{"formula": "dissociation of adsorbed HCOOH into adsorbed CHOH and O on N(CH3)2-precovered Mo(110) (2.7 N(CH3)2 per nm²)", "case": "1.12 nm² cell", "xc": "harmonic transition-state theory on r2SCAN+rVV10//rev-vdW-DF2", "remark": "the same calculation in rev-vdW-DF2 missed its lab check on clean surfaces' barriers; the barrier may be too high, as the path starts above the reactants' lowest state; any barrier to entering the layer is left out", "log10(reaction probability per collision from the gas) at 300 °C, site blocking by the layer ignored": 0.0}
{"formula": "the reaction Ru(acac)2(CO)2* → Ru(acac)2(CO)* + CO* on Ru(0001) precovered with 15.7 Zn per nm²", "case": "1.59 nm² cell, acac: acetylacetonate", "xc": "harmonic transition-state theory on RPBE//rev-vdW-DF2", "remark": "may be too fast, as any rise to the separated fragments isn't counted", "log10 of the reactive sticking probability at 300 °C": -37.9}